Simulation summary

Calculations on InVO₄ (indium vanadate) in F4̄3m with SevenNet-0 (machine-learned potential) yield a lowest optical phonon frequency at Γ (imaginary shown as negative) of -67.57 1/cm.

With PET-OMAD-S+D3(BJ) (machine-learned potential), we obtain for AlGaInP₃ in Imm2 a lowest optical phonon frequency at Γ (imaginary shown as negative) of 66.32 1/cm, a κ_l,avg (300 K) of 29.74 W m⁻¹ K⁻¹ and an isotropic average of the lattice thermal conductivity tensor at 300 K in the absence of isotopic disorder of 30.04 W m⁻¹ K⁻¹.